Relaxed structures from a DFT study of Na on Ga's site at the perfect basal screw dislocation in GaN (P63mc)

They can include metastable forms and reference structures, such as a clean host or a free molecule. Learned potentials proposed many of the starting structures, and made any amorphous part.

The defect in the dipole's cell (Ga287N288Na, charge -1, net moment 1 μB), relaxed in r2SCAN:
576
Lattice="16.6421 -15.5336 1.5917 16.5744 15.5336 -1.592 0 0 12.7345" pbc="T T T"
N 23.266 7.445 -0.675
Ga 10.362 8.084 -0.634
N 12.204 7.447 -0.479
Ga 21.431 8.09 -0.51
N 21.434 10.045 -0.489
Ga 12.215 10.647 -0.489
N 21.425 4.875 -0.408
Ga 12.218 5.498 -0.422
N 17.736 7.457 -0.406
Ga 15.896 8.09 -0.399
N 15.898 10.039 -0.4
Ga 17.736 10.679 -0.393
Ga 21.404 2.92 -0.26
N 15.903 4.863 -0.318
Ga 17.74 5.507 -0.326
N 17.734 12.63 -0.315
Ga 15.893 13.265 -0.288
N 12.204 2.261 -0.188
Ga 15.895 2.913 -0.152
N 17.725 2.274 -0.145
N 15.924 -0.318 0.127
N 21.375 -0.335 0.133
Ga 17.755 0.326 0.095
Ga 12.242 0.316 0.178
Ga 23.188 0.308 0.199
N 3.861 2.274 0.215
Ga 29.723 2.905 0.241
N 17.766 -2.904 0.306
Ga 15.929 -2.268 0.29
N 12.246 -2.918 0.389
Ga 21.447 -2.28 0.375
N 10.431 -0.325 0.378
N 25.996 2.213 0.422
Ga 10.413 -2.27 0.536
Ga 23.299 -4.872 0.618
N 23.269 -2.942 0.553
Ga 7.61 2.9 0.561
N 7.613 4.849 0.607
N 10.405 -5.498 0.663
Ga 26.046 5.484 0.661
N 27.007 -5.499 0.927
Ga 6.699 -4.848 0.946
N 27.138 -0.455 0.94
N 9.429 7.438 0.943
Ga 24.2 8.086 0.894
N 6.689 -2.892 0.97
Ga 27.016 -2.354 1.007
Ga 24.21 2.874 1.048
N 24.215 4.843 0.992
Ga 9.443 5.488 0.959
N 20.498 7.461 1.095
Ga 13.135 8.079 1.123
N 13.141 10.021 1.11
Ga 20.503 10.679 1.119
N 28.865 -2.95 1.208
Ga 4.853 -2.272 1.181
N 9.393 2.245 1.24
N 13.146 4.858 1.195
Ga 20.503 5.508 1.187
N 14.976 7.448 1.192
Ga 18.661 8.094 1.179
N 18.662 10.045 1.19
Ga 14.973 10.674 1.195
Ga 6.646 0.349 1.323
N 18.663 4.87 1.27
Ga 14.983 5.5 1.262
N 14.977 12.622 1.286
Ga 18.657 13.267 1.285
N 4.84 -0.32 1.399
N 20.478 2.273 1.377
Ga 13.136 2.911 1.394
Ga 18.655 2.918 1.425
N 32.539 -0.319 1.475
Ga 1.148 0.328 1.494
Ga 28.84 0.322 1.464
N 14.969 2.27 1.455
N 18.677 -0.316 1.712
Ga 15.001 0.321 1.703
Ga 20.51 0.331 1.712
N 14.992 -13.263 1.751
Ga 18.679 -12.613 1.765
N 24.104 -0.374 1.782
N 13.176 -0.324 1.785
N 28.785 2.256 1.828
Ga 4.795 2.925 1.845
N 18.698 -10.663 1.92
Ga 15.01 -10.034 1.938
N 15.008 -2.909 1.899
Ga 18.692 -2.265 1.889
N 13.179 -10.678 2.015
Ga 20.534 -10.024 2
N 15.008 -8.082 2
Ga 18.695 -7.439 2.007
N 18.697 -5.489 1.99
Ga 15.01 -4.859 1.993
N 20.527 -2.903 1.981
Ga 13.171 -2.273 1.953
Ga 9.446 0.317 1.961
N 6.591 2.241 2.026
N 20.533 -8.078 2.089
Ga 13.166 -7.448 2.074
N 13.172 -5.498 2.08
Ga 20.539 -4.853 2.053
Ga 24.213 -2.247 2.142
Ga 26.941 2.895 2.071
N 24.241 -5.496 2.242
N 9.462 -2.906 2.169
N 26.999 4.868 2.203
Ga 6.664 5.489 2.187
N 9.461 -8.088 2.251
Ga 24.236 -7.447 2.289
Ga 9.472 -4.859 2.268
N 7.633 -5.489 2.515
Ga 26.074 -4.836 2.507
N 23.265 7.453 2.504
Ga 10.363 8.087 2.546
N 26.06 -2.873 2.59
Ga 7.64 -2.258 2.552
N 10.387 4.847 2.591
Ga 23.273 5.494 2.594
N 12.204 7.446 2.706
Ga 21.431 8.093 2.672
N 21.433 10.047 2.694
Ga 12.21 10.668 2.693
N 3.921 -2.901 2.772
Ga 29.775 -2.276 2.833
N 7.689 -0.313 2.763
N 23.232 2.26 2.758
Ga 10.377 2.905 2.829
N 21.428 4.875 2.775
Ga 12.218 5.498 2.763
N 17.737 7.457 2.777
Ga 15.897 8.09 2.785
N 15.9 10.039 2.784
Ga 17.737 10.68 2.791
Na 26.015 0.325 2.859
Ga 21.426 2.92 2.928
N 15.905 4.863 2.867
Ga 17.742 5.506 2.857
N 17.736 12.631 2.869
Ga 15.895 13.267 2.896
N 29.791 -0.327 3.018
Ga 3.903 0.338 3.039
N 12.204 2.26 2.995
N 17.727 2.276 3.039
Ga 15.896 2.914 3.032
N 2.081 -0.316 3.058
Ga 31.61 0.324 3.087
N 17.756 -13.259 3.334
N 15.928 -0.317 3.312
N 21.453 -0.309 3.348
Ga 17.76 0.329 3.281
Ga 23.298 0.345 3.338
Ga 15.921 -12.618 3.354
Ga 12.241 0.315 3.361
N 3.862 2.274 3.397
Ga 29.734 2.915 3.424
N 15.939 -10.668 3.515
Ga 17.773 -10.025 3.517
N 17.768 -2.902 3.491
Ga 15.932 -2.267 3.474
N 21.464 -10.66 3.592
Ga 12.246 -10.032 3.628
N 17.773 -8.075 3.592
Ga 15.932 -7.442 3.589
N 15.935 -5.492 3.586
Ga 17.774 -4.852 3.573
N 12.245 -2.918 3.572
Ga 21.47 -2.257 3.566
N 10.43 -0.326 3.561
N 12.242 -8.077 3.674
Ga 21.467 -7.441 3.692
N 21.47 -5.491 3.661
Ga 12.242 -4.867 3.677
Ga 10.413 -2.271 3.719
N 26.018 2.476 3.711
Ga 7.609 2.901 3.744
Ga 10.395 -7.458 3.832
N 10.404 -5.499 3.846
Ga 23.309 -4.84 3.81
N 23.301 -2.891 3.762
N 7.613 4.85 3.789
N 23.302 -8.093 3.859
Ga 26.049 5.463 3.85
N 27.011 -5.498 4.106
Ga 6.7 -4.85 4.13
Ga 9.443 5.49 4.141
N 9.43 7.441 4.124
Ga 24.204 8.08 4.079
N 6.689 -2.893 4.154
Ga 24.242 2.935 4.242
N 24.193 4.902 4.188
Ga 27.043 -2.217 4.263
N 20.5 7.463 4.279
Ga 13.133 8.086 4.305
N 13.138 10.03 4.293
Ga 20.502 10.681 4.302
N 28.868 -2.933 4.393
Ga 4.853 -2.272 4.365
N 9.392 2.245 4.423
N 13.146 4.857 4.378
Ga 14.982 5.502 4.444
Ga 20.505 5.51 4.369
N 14.974 7.451 4.375
Ga 18.661 8.094 4.362
N 18.662 10.045 4.374
Ga 14.973 10.677 4.378
Ga 6.645 0.349 4.506
N 18.664 4.873 4.455
N 14.98 12.623 4.472
Ga 18.657 13.268 4.47
N 27.196 -0.37 4.622
N 4.839 -0.32 4.582
N 14.968 2.27 4.637
N 20.479 2.282 4.559
Ga 13.136 2.911 4.577
Ga 18.656 2.922 4.607
N 32.547 -0.316 4.659
Ga 1.153 0.33 4.677
Ga 28.898 0.332 4.678
N 15.001 -13.26 4.931
Ga 18.68 -12.611 4.946
N 18.693 -0.311 4.894
Ga 15.001 0.321 4.886
Ga 20.527 0.344 4.894
N 13.176 -0.324 4.967
N 28.843 2.288 5.025
Ga 4.795 2.925 5.027
N 18.699 -10.661 5.101
Ga 15.012 -10.029 5.12
N 15.009 -2.907 5.082
Ga 13.171 -2.274 5.136
Ga 18.699 -2.262 5.071
N 24.322 -0.299 5.121
Ga 9.445 0.316 5.144
N 13.18 -10.665 5.196
Ga 20.535 -10.021 5.181
N 15.012 -8.077 5.183
Ga 18.697 -7.437 5.189
N 18.7 -5.487 5.173
Ga 15.011 -4.857 5.175
Ga 20.542 -4.849 5.235
N 20.534 -2.898 5.161
N 6.591 2.241 5.209
Ga 27.01 2.972 5.224
N 20.536 -8.073 5.27
Ga 13.17 -7.442 5.255
N 13.174 -5.493 5.263
N 9.465 -8.092 5.437
N 24.24 -5.497 5.425
N 9.462 -2.906 5.352
Ga 24.26 -2.238 5.361
N 27.013 4.92 5.434
Ga 6.663 5.488 5.37
Ga 24.235 -7.446 5.471
Ga 9.471 -4.86 5.45
N 7.633 -5.491 5.7
Ga 26.078 -4.85 5.685
Ga 7.64 -2.258 5.735
N 23.264 7.465 5.699
Ga 10.364 8.084 5.73
N 26.065 -2.916 5.781
N 10.387 4.847 5.774
Ga 23.268 5.508 5.785
N 7.688 -0.313 5.946
N 23.211 2.262 5.941
Ga 12.218 5.498 5.945
N 12.205 7.446 5.889
Ga 21.429 8.097 5.857
N 21.432 10.051 5.878
Ga 12.206 10.675 5.873
N 3.921 -2.9 5.956
Ga 29.781 -2.258 6.012
Ga 26.101 0.349 5.992
Ga 10.377 2.905 6.012
N 15.904 4.865 6.05
N 21.426 4.884 5.965
Ga 17.741 5.508 6.04
N 17.736 7.459 5.961
Ga 15.896 8.092 5.967
N 15.899 10.04 5.968
Ga 17.737 10.68 5.974
Ga 21.415 2.93 6.114
N 17.737 12.63 6.054
Ga 15.896 13.268 6.081
N 2.082 -0.315 6.244
N 29.851 -0.319 6.241
Ga 3.904 0.338 6.223
N 12.203 2.26 6.178
N 17.725 2.276 6.219
Ga 15.895 2.915 6.213
Ga 31.643 0.33 6.288
N 17.762 -13.257 6.517
Ga 15.928 -12.615 6.535
N 15.929 -0.316 6.493
N 21.457 -0.313 6.532
Ga 12.24 0.315 6.543
Ga 17.761 0.329 6.459
Ga 23.275 0.358 6.565
N 3.863 2.274 6.58
Ga 29.764 2.922 6.61
N 15.941 -10.664 6.697
Ga 17.775 -10.024 6.699
N 17.769 -2.902 6.67
Ga 15.932 -2.266 6.656
N 10.43 -0.326 6.744
N 21.464 -10.659 6.774
Ga 12.264 -10.014 6.821
N 17.774 -8.074 6.775
Ga 15.934 -7.44 6.773
N 15.936 -5.49 6.769
N 21.47 -5.49 6.844
Ga 17.775 -4.851 6.755
N 12.245 -2.918 6.755
Ga 21.469 -2.263 6.75
N 26.013 2.265 6.798
N 12.25 -8.064 6.859
Ga 21.467 -7.44 6.874
Ga 12.243 -4.867 6.861
N 23.301 -2.889 6.948
Ga 10.413 -2.271 6.902
Ga 7.609 2.899 6.926
N 23.302 -8.094 7.041
Ga 10.398 -7.455 7.011
N 10.404 -5.496 7.03
Ga 23.311 -4.84 6.992
N 7.612 4.847 6.971
Ga 26.051 5.512 7.04
N 27.013 -5.503 7.29
Ga 6.7 -4.848 7.312
N 6.689 -2.891 7.338
Ga 9.442 5.487 7.324
N 9.428 7.436 7.307
Ga 24.199 8.096 7.268
Ga 27.018 -2.246 7.407
Ga 24.226 2.91 7.413
N 24.218 4.869 7.366
Ga 4.853 -2.272 7.549
N 20.497 7.466 7.464
Ga 13.132 8.088 7.486
Ga 18.659 8.096 7.547
N 13.136 10.035 7.472
Ga 20.502 10.681 7.487
N 28.851 -2.914 7.572
N 27.049 -0.312 7.628
N 9.392 2.245 7.607
N 13.146 4.856 7.56
N 18.661 4.874 7.639
Ga 14.981 5.502 7.627
Ga 20.499 5.515 7.555
N 14.973 7.452 7.558
N 18.662 10.047 7.558
Ga 14.971 10.676 7.56
Ga 6.645 0.348 7.691
N 20.469 2.278 7.74
N 14.972 12.625 7.654
Ga 18.658 13.267 7.654
N 4.839 -0.32 7.767
Ga 28.857 0.321 7.814
N 14.967 2.27 7.819
Ga 13.135 2.91 7.759
Ga 18.648 2.922 7.79
N 32.56 -0.319 7.861
Ga 1.161 0.33 7.869
N 15.026 -13.254 8.124
Ga 18.681 -12.612 8.131
N 13.174 -0.324 8.149
N 18.685 -0.314 8.074
Ga 14.998 0.321 8.066
Ga 20.516 0.34 8.075
N 28.823 2.271 8.188
Ga 4.794 2.923 8.212
N 18.699 -10.661 8.285
Ga 15.023 -10.027 8.308
N 15.008 -2.908 8.263
N 20.528 -2.903 8.341
Ga 13.17 -2.273 8.319
Ga 18.693 -2.264 8.253
N 24.289 -0.307 8.331
Ga 9.446 0.316 8.328
N 13.193 -10.661 8.388
Ga 20.535 -10.023 8.364
N 15.014 -8.075 8.368
Ga 13.172 -7.442 8.444
Ga 18.696 -7.438 8.372
N 13.174 -5.493 8.45
N 18.698 -5.489 8.355
Ga 15.011 -4.857 8.359
Ga 20.539 -4.853 8.417
N 6.591 2.241 8.393
Ga 26.989 2.911 8.374
N 20.535 -8.075 8.451
N 9.463 -2.905 8.537
N 9.461 -8.069 8.628
N 24.241 -5.499 8.608
Ga 9.473 -4.857 8.634
Ga 24.246 -2.25 8.553
N 26.997 4.86 8.589
Ga 6.662 5.483 8.552
Ga 24.235 -7.45 8.653
N 7.632 -5.482 8.886
Ga 26.077 -4.854 8.864
Ga 7.64 -2.258 8.919
N 23.265 7.451 8.879
Ga 10.364 8.077 8.911
N 26.065 -2.909 8.953
N 10.387 4.846 8.958
Ga 23.271 5.493 8.964
Ga 21.43 8.093 9.042
N 3.921 -2.9 9.141
N 7.689 -0.313 9.13
N 23.199 2.251 9.119
N 21.426 4.88 9.145
Ga 12.219 5.496 9.128
N 12.206 7.444 9.07
N 17.735 7.459 9.145
N 21.434 10.048 9.062
Ga 12.205 10.667 9.059
Ga 29.772 -2.268 9.195
Ga 26.039 0.325 9.179
Ga 10.377 2.904 9.196
N 15.902 4.864 9.233
Ga 17.738 5.508 9.224
Ga 15.895 8.091 9.151
N 15.898 10.041 9.15
Ga 17.736 10.68 9.158
N 17.732 12.631 9.237
Ga 21.403 2.927 9.294
Ga 15.891 13.266 9.262
N 2.085 -0.317 9.435
N 29.79 -0.323 9.395
Ga 3.905 0.338 9.411
N 12.204 2.261 9.362
N 17.72 2.276 9.402
Ga 15.891 2.915 9.397
Ga 31.609 0.323 9.459
Ga 17.749 0.328 9.638
N 17.768 -13.258 9.706
Ga 15.936 -12.615 9.727
N 15.92 -0.318 9.673
N 21.431 -0.322 9.713
Ga 12.241 0.316 9.728
Ga 15.928 -2.268 9.839
Ga 23.242 0.347 9.771
N 3.864 2.274 9.767
Ga 29.742 2.91 9.788
N 15.945 -10.665 9.887
Ga 17.778 -10.025 9.886
Ga 17.773 -4.854 9.938
N 12.246 -2.917 9.94
N 17.764 -2.905 9.851
Ga 21.455 -2.272 9.934
N 10.431 -0.325 9.928
N 21.462 -10.662 9.958
Ga 12.253 -10.033 9.998
N 12.241 -8.079 10.042
N 17.774 -8.076 9.959
Ga 15.934 -7.442 9.959
N 15.934 -5.492 9.953
N 21.465 -5.498 10.026
Ga 12.245 -4.864 10.047
N 25.994 2.247 9.961
Ga 21.464 -7.447 10.057
N 23.286 -2.905 10.125
Ga 10.413 -2.27 10.086
Ga 7.609 2.9 10.111
N 23.3 -8.101 10.222
Ga 10.399 -7.446 10.201
N 10.405 -5.492 10.216
Ga 23.304 -4.855 10.174
N 7.612 4.849 10.157
Ga 26.048 5.485 10.213
Ga 24.201 8.085 10.449
N 27.012 -5.511 10.468
Ga 6.699 -4.846 10.499
N 6.69 -2.89 10.523
N 24.214 4.855 10.546
Ga 9.444 5.486 10.51
N 9.431 7.437 10.492
Ga 27.009 -2.271 10.589
Ga 24.205 2.899 10.598
N 20.497 7.463 10.647
Ga 4.853 -2.271 10.734
N 13.146 4.857 10.745
Ga 20.5 5.512 10.738
N 14.974 7.45 10.743
Ga 13.133 8.08 10.669
Ga 18.659 8.094 10.73
N 13.138 10.026 10.653
N 18.662 10.046 10.741
Ga 14.972 10.674 10.744
Ga 20.502 10.679 10.67
N 28.847 -2.922 10.758
N 27.024 -0.332 10.752
N 9.393 2.245 10.791
N 18.66 4.873 10.821
Ga 14.981 5.501 10.812
N 14.972 12.623 10.837
Ga 18.656 13.267 10.837
Ga 6.647 0.349 10.875
N 20.462 2.276 10.921
Ga 13.136 2.91 10.945
N 4.841 -0.32 10.952
N 32.536 -0.318 11.034
Ga 1.147 0.328 11.049
Ga 28.828 0.312 10.992
N 14.968 2.27 11.005
Ga 18.644 2.922 10.973
Ga 20.482 0.335 11.25
N 15.007 -13.261 11.302
Ga 18.682 -12.613 11.319
N 13.175 -0.323 11.335
N 18.659 -0.319 11.251
Ga 15 0.321 11.252
N 15.008 -2.909 11.449
Ga 18.686 -2.268 11.435
N 28.805 2.258 11.368
Ga 4.796 2.924 11.397
N 18.7 -10.663 11.472
Ga 15.015 -10.032 11.49
Ga 20.535 -10.025 11.55
N 18.693 -5.493 11.54
Ga 15.01 -4.859 11.544
N 20.515 -2.915 11.52
Ga 13.171 -2.272 11.504
N 24.256 -0.324 11.48
Ga 9.447 0.317 11.512
N 13.182 -10.673 11.568
N 15.01 -8.08 11.551
N 20.533 -8.079 11.636
Ga 13.168 -7.449 11.627
Ga 18.695 -7.441 11.557
N 13.173 -5.499 11.633
Ga 20.535 -4.862 11.601
N 6.592 2.241 11.578
Ga 26.972 2.895 11.567
N 9.462 -2.904 11.721
Ga 24.227 -2.272 11.73
Ga 6.663 5.486 11.74
N 9.463 -8.09 11.806
Ga 24.232 -7.464 11.835
N 24.233 -5.52 11.786
Ga 9.471 -4.856 11.819
N 26.99 4.845 11.765
Ga 26.066 -4.881 12.041
N 7.633 -5.49 12.068
N 26.045 -2.945 12.116
Ga 7.64 -2.256 12.103
N 10.388 4.846 12.143
Ga 23.272 5.485 12.15
N 3.92 -2.901 12.324
N 7.69 -0.312 12.315
Ga 25.975 0.314 12.332
N 23.195 2.235 12.297
Ga 29.772 -2.278 12.382
Ga 10.378 2.905 12.381
N 2.079 -0.317 12.612
N 29.777 -0.328 12.569
Ga 3.902 0.338 12.591
Ga 31.603 0.323 12.642
N 17.757 -13.259 12.888
Ga 15.921 -12.619 12.908
N 15.939 -10.67 13.069
N 21.463 -10.66 13.144
Ga 17.773 -10.027 13.069
N 17.772 -8.077 13.144
Ga 15.931 -7.444 13.142
N 15.934 -5.493 13.137
Ga 17.773 -4.854 13.124
Ga 12.246 -10.041 13.182
N 12.239 -8.087 13.226
Ga 21.461 -7.451 13.243
N 21.457 -5.505 13.211
Ga 12.244 -4.867 13.229
N 23.301 -8.097 13.412
Ga 10.396 -7.453 13.382
